formula & case & method & remark & result \\
\hline
reaction AlH(Cp)* → AlH* + (Cp)* on Al-terminated D023-ZrAl3(110) & - & rev-vdW-DF2 & this method puts whole depositions too far uphill & reaction energy E_rxn, non-interacting separate adsorbates 0.21 eV \\
Al(iPr-amd)(C2H5)2* → Al(C2H5)2* + iPr-amd* on Al-terminated Ni2Al3(10-11) & iPr-amd: N,N'-diisopropylacetamidinate & optB88-vdW//rev-vdW-DF2 & this method puts whole depositions too far uphill & reaction energy E_rxn, non-interacting separate adsorbates -0.30 eV \\
amorphous In2O3 network & reaction In-O + HCl → In-Cl + H-O of one molecule with one In-O bond, one typical reaction site, bond length 2.24 Å, first shell of the attacked In: 6 O, of the leaving O: 4 In at 90°, 110° and 167° to the bond & r2SCAN+rVV10 & this method missed its lab check on reaction energies; a learned potential made the glass; other bonds change too; the search is unsure in glasses with a metal; the molecule falls apart with no barrier; includes a lasting rearrangement of the glass & energy of reaction from the separated gas molecule and glass, negative when energetically favored 1.31 eV \\
reaction Ir(C2H4)2(Cp)* + O* → Ir(cyclo[CCHCHCHCH])(C2H4)2* + OH* on Ir(100) & - & RPBE//rev-vdW-DF2 & this method puts whole depositions too far uphill; an adsorbate's ring lies on the surface, and has nearly left its metal & reaction energy E_rxn, non-interacting separate adsorbates -2.63 eV \\
the reaction SiH3Cl* → SiH3* + Cl* on Si-terminated NbSi2(10-12) precovered with 7.8 CH3 per nm² & 1.53 nm² cell & r2SCAN+rVV10//rev-vdW-DF2 & not checked against measurements; the surface itself rearranges; the layer rearranges into a higher form than its reference, and a lower one may exist; may include a further rebuilding of the surface & reaction energy E_rxn, non-interacting separate adsorbates -0.36 eV \\
the reaction Hf(NH)Br* → Hf(HBr)N* on Hf/N-terminated HfN(100) & - & RPBE//rev-vdW-DF2 & this method puts whole depositions too far uphill & reaction energy E_rxn, non-interacting separate adsorbates 3.12 eV \\
reaction Cu(hfac)(cod)* → Cu(cyclo[CH2CH2CHCHCH2CHCHCH])(hfac)* + H* on Al/Cu-terminated θ-CuAl2(101) & cod: 1,5-cyclooctadiene, hfac: hexafluoroacetylacetonate & optB88-vdW//rev-vdW-DF2 & this method puts whole depositions too far uphill; a bond is so stretched that an adsorbate may be little more than its pieces & reaction energy E_rxn, non-interacting separate adsorbates 0.12 eV \\
reaction Cu(P(CH3)3)(Cp)* + H* → Cu(P(CH3)3)* + CpH* on Al/Cu-terminated η2-CuAl(001) (axes b < c < a) & - & optB88-vdW//rev-vdW-DF2 & this method puts whole depositions too far uphill & reaction energy E_rxn, non-interacting separate adsorbates -0.99 eV \\
(110) surface of GaAs capped with one OH on each top-layer Ga and one H on each top-layer As & etch step *Ga + *AsH + HF(g) + NH3(g) → *Ga-F + *AsH-H + NH3(g) (HF splitting its H-F bond over Ga and AsH, with NH3 as the proton's relay), 1.35 nm² supercell & rev-vdW-DF2//r2SCAN+rVV10 & not checked against measurements; an adsorbed atom ends beneath the surface; the surface is metastable, as it has a lower form & reaction energy from the separated reactants to the separated products, at the best site found -0.13 eV \\
amorphous InGaZnO4 network & reaction Zn-O + CH3OH → Zn-OCH3 + H-O of one molecule with one Zn-O bond, one site picked for a low TS, d(Zn–O) = 2.05 Å, CN(attacked Zn) = 4 O, CN(leaving O) = 2 Ga + 2 Zn, angles to the bond at O = 99°, 113°, 126° & rev-vdW-DF2 on r2SCAN+rVV10 geometries & the same calculation in r2SCAN+rVV10 missed its lab check on reaction energies; a learned potential made the glass; other bonds change too; the search is unsure in glasses with a metal; the molecule falls apart with no barrier & energy of reaction from the separated gas molecule and glass, negative when energetically favored 0.92 eV \\
Ge(001)-2x1:H & reaction GeCl4(g) + H* → GeCl3* + HCl(g) (exchange with a surface group; the two bonds swap partners) at a surface Ge atom, 2.56 nm² supercell & RPBE//r2SCAN+rVV10 & not checked against measurements & ΔE_rxn from the separated reactants to the separated products 0.01 eV \\
clean AlN(10-10) surface & etch step CF3I(g) → CF2 (on 1 Al) + F (on 1 Al) + I (on 1 Al), where the CF2 is held only through its F, with no bond from its C to the surface (CF3I breaking its C-I bond), cell area 0.93 nm² & rev-vdW-DF2//r2SCAN+rVV10 & not checked against measurements; a far lower form of the product probably exists & relative energy of the product (separated reactants = 0) -0.72 eV \\
CH3OH(ads) → CH3O(ads) + H(ads) on Rh(111) at an O precoverage of 11.9 nm⁻² & supercell area of 1.01 nm² & rev-vdW-DF2 & not checked against measurements & reaction energy E_rxn, non-interacting separate adsorbates 1.15 eV \\
otherwise H-passivated C(111) diamond surface & reaction BH3(g) → BH2* + H* (dissociative adsorption) at two neighbouring top atoms (bare C and bare C), 0.88 nm² supercell & ωB97M-V//r2SCAN+rVV10 & not checked against measurements; a structure isn't fully relaxed; its electronic state is in doubt & product energy referenced to the separated reactants -4.29 eV \\
bond scission in Mo(NH3)P(PF3)4* to give Mo(NH3)P(PF3)3* and PF3* on a β-Mo2N(001) slab terminated by Mo and N atoms & - & RPBE//rev-vdW-DF2 & this method puts whole depositions too far uphill & reaction energy E_rxn, non-interacting separate adsorbates -0.44 eV \\
splitting of surface-bound SiH3CH3 into surface-bound SiH2CH3 and H on the Ni/Si-terminated (111) face of NiSi already carrying 1.7 CH2CHCH2 adsorbates per square nanometer & supercell area of 1.16 nm² & rev-vdW-DF2 & not checked against measurements & reaction energy E_rxn, non-interacting separate adsorbates -1.18 eV \\
the reaction CH2NH* → CH2* + NH* on Si-terminated HfSi(210) (axes b < c < a) & - & RPBE//rev-vdW-DF2 & not checked against measurements & reaction energy E_rxn, non-interacting separate adsorbates -0.92 eV \\
the reaction Ru(C2H5)Cl(CO)3* → RuCl(CO)3* + C2H5* on Al/Ru-terminated RuAl(110) & - & rev-vdW-DF2 & this method puts whole depositions too far uphill; a ligand is bound by another atom than usual & reaction energy E_rxn, non-interacting separate adsorbates -0.23 eV \\
NH2/NH-terminated β-Si3N4(0001) (6.0 NH2 nm⁻², 6.0 NH nm⁻²) & reaction N-SiH2(NEt2)* + NH2 → N-SiH2(NH2)* + NEt2 (ligand's substitution by a radical; following N-H* + SiH2(NEt2)2 → N-SiH2(NEt2)* + HNEt2; the grafted Si is bonded to one NH of the surface), 1.50 nm² supercell & HSE06-D3(BJ)//r2SCAN+rVV10 & not checked against measurements & ΔE_rxn from the separated reactants to the separated products -0.52 eV; reaction energy ΔE, separated reactants → adsorbed products (before desorption) -0.81 eV; desorption energy of the volatile product 0.29 eV \\
CH3N(CH2)CH2CH2N(a) → CH2N(CH2)CH2CH2N(a) + H(a) on CoSi2(110)-Co/Si & - & r2SCAN+rVV10//rev-vdW-DF2 & not checked against measurements & reaction energy E_rxn, non-interacting separate adsorbates 0.19 eV \\
OH-terminated SiO2(101) (α-cristobalite, single silanols, 4.9 OH nm⁻²) & etch step (*CH2)SiF3 + HF(g) + NH3(g) → *CH3 + NH3(g) + SiF4(g) (HF breaking the last Si-C back bond, with NH3 as the proton's relay), cell area 1.63 nm² & HSE06-D3(BJ)//r2SCAN+rVV10 & not checked against measurements & ΔE (separated reactants → separated products) -0.90 eV; reaction energy from separated reactants to separated products at the most favorable site found -0.95 eV; energy of the adsorbed products relative to the separated reactants -1.57 eV; E_des (both gaseous products together) 0.66 eV \\
O abstraction from HCOOH* forming CHOH* and O* on Mo(321) functionalized with 1.8 acac per nm² & 1.67 nm² cell, acac: acetylacetonate & rev-vdW-DF2 & not checked against measurements; the layer has a lower arrangement that the search missed & reaction energy E_rxn, non-interacting separate adsorbates -1.13 eV \\
reaction Zr(CH3O)(MeCp)* → Zr(MeCp)* + CH3O* on Si-terminated ZrSi2(021) (axes c < a < b) & - & rev-vdW-DF2 & this method puts whole depositions too far uphill & reaction energy E_rxn, non-interacting separate adsorbates -0.30 eV \\
splitting of surface-bound SiH2I2 into surface-bound SiH2I and I on the Co/Si-terminated (100) face of CoSi already carrying 4.3 PF3 adsorbates per square nanometer & supercell area of 1.17 nm² & optB88-vdW//rev-vdW-DF2 & not checked against measurements & reaction energy E_rxn, non-interacting separate adsorbates -0.68 eV \\
fluorine loss from adsorbed SiF3N(CH3)2 (SiF3N(CH3)2* → SiF2N(CH3)2* + F*) on the Si/Ti-terminated C54-TiSi2(131) slab with bulk axes a < b < c & - & rev-vdW-DF2 & not checked against measurements & reaction energy E_rxn, non-interacting separate adsorbates -1.52 eV \\
amorphous Ga2O3 & reaction Ga-O + HF → Ga-F + H-O of one molecule with one Ga-O bond, at one 1.84 Å bond picked for a low transition state, with the attacked Ga bonded to 4 O, and the leaving O to 3 Ga at angles of 94° and 118° to the bond & r2SCAN+rVV10 & this method missed its lab check on reaction energies; a learned potential made the glass; other bonds change too; the search is unsure in glasses with a metal; the attacked bond doesn't fully break & energy of reaction from the separated gas molecule and glass, negative when energetically favored -1.00 eV \\
dissociation of adsorbed O2 into 2 O adatoms on Ru(0001) with CO preadsorbed at 5.9 nm⁻² & supercell area of 1.02 nm² & r2SCAN+rVV10//rev-vdW-DF2 & not checked against measurements; an adsorbed state may be short-lived & reaction energy E_rxn, non-interacting separate adsorbates -3.83 eV \\
hydroxylated wurtzite ZnO(10-10), with 3.0 terminal OH, 3.0 bridging OH and 3.0 H2O per nm² & reaction O-H* + WF6 → O-WF5* + HF (first ligand exchange), 1.34 nm² cell & r2SCAN+rVV10 & not checked against measurements & reaction energy at the most stable site found, from separated reactants to separated products -0.84 eV \\
the reaction Ni(CH2CHCH2)2* + O* → Ni(CH2CHCH2)* + CH2CHCH2O* on Ni(111) & - & optB88-vdW//rev-vdW-DF2 & this method puts whole depositions too far uphill & reaction energy E_rxn, non-interacting separate adsorbates 0.39 eV \\
ScF3(100) at its fivefold site & ligand transfer F* + AlCl(CH3)2 → Cl* + AlF(CH3)2, which hands Cl to a top Sc atom (originally bonded to 5 F; already with 1 Cl in place of as many F), 1.62 nm² cell & ωB97M-V//r2SCAN+rVV10 & not checked against measurements; other bonds change too & reaction energy from the most strongly bound state found to the separated products 2.63 eV \\
surface step Al(CH3)3(ads) → Al(CH3)2(ads) + CH3(ads) on Al/Co-terminated CoAl(110) with a preadsorbed CO coverage of 6.6 nm⁻² & supercell area of 0.91 nm² & r2SCAN+rVV10//rev-vdW-DF2 & this method puts whole depositions too far uphill; an adsorbed state may be short-lived; the slab's lower magnetic state isn't used & reaction energy E_rxn, non-interacting separate adsorbates -1.23 eV \\
amorphous Zn2SiO4 network & reaction Zn-O + HCl → Zn-Cl + H-O of one molecule with one Zn-O bond, one typical reaction site, bond length 2 Å, first shell of the attacked Zn: 5 O, of the leaving O: 4 Zn at 87°, 119° and 126° to the bond & rev-vdW-DF2 on r2SCAN+rVV10 geometries & the same calculation in r2SCAN+rVV10 missed its lab check on reaction energies; a learned potential made the glass; other bonds change too; the search is unsure in glasses with a metal; the molecule falls apart with no barrier; includes a lasting rearrangement of the glass & energy of reaction from the separated gas molecule and glass, negative when energetically favored 0.52 eV \\